Computed values

At the HSE06 + one-dimensional multiphonon theory level, the V_N–Hf_Si center in beta-silicon nitride (N site with Si coordination number 3 and average bond distance 1.73 Å, supercell moment 1 μB for charge 0, 0 μB for charge -1) (remark: other routes probably dominate; such values missed their lab check badly, and real capture can be far faster) shows a hole-capture cross section of the -1 charge state at 150 K, direct multiphonon process of 4.4e-24 cm², a hole-capture cross section of the -1 charge state at 450 K, direct multiphonon process of 3.2e-23 cm², a hole trapping coefficient at room temperature via direct multiphonon emission, trap charge state -1 prior to capture of 9.7e-17 cm³/s and a local Arrhenius activation energy of the cross-section for capturing a hole at charge -1, near 300 K of 0.06 eV.